formula  symmetry  case  functional  remark  surface energy [J/m2]
BiSiTe3  R-3  (0001) surface  r2SCAN+rVV10  -  0.14
ScAs  P63/mmc  (11-20) surface  DFT (r2SCAN)  -  0.76
tetragonal K2MnV2O7  #113  (001) face  r2SCAN+U  -  0.35
hexagonal ZnSnS2  #186  (11-23) face  DFT (r2SCAN)  may be polar  0.36
orthorhombic CuPt3O4  #53  (111) face  r2SCAN+rVV10  may be polar  1.66
trigonal Hf(SeO3)2  #147  (0001) face  r2SCAN+rVV10  -  0.15
triclinic Al6WO12  #2  (101) face  DFT (r2SCAN)  -  0.79
CdZnTe2  I-42d  (102) surface  r2SCAN+rVV10  -  0.40
tetragonal KNaAl2Te4  #124  (110) face  r2SCAN+rVV10  may be polar  0.75
NdHf3S6  C2/m  (10-1) surface  r2SCAN+rVV10  -  0.70
Ba4Re6O19  I23  (110) surface  DFT (r2SCAN)  -  0.96
P4S6  P21/c  (100) surface  r2SCAN+rVV10  -  0.14
tetragonal Sc4HO2  #111  (100) face  r2SCAN+rVV10  -  1.12
orthorhombic SrBi2Ta2O9  #36  (100) face  DFT (r2SCAN)  -  0.83
trigonal SrScHf4Pt4Cu2Sn5Sb  #156  (0001) face  DFT (r2SCAN)  -  0.90
triclinic CoOs2As6  #2  (10-2) face, no spin  DFT (r2SCAN)  may be polar  1.49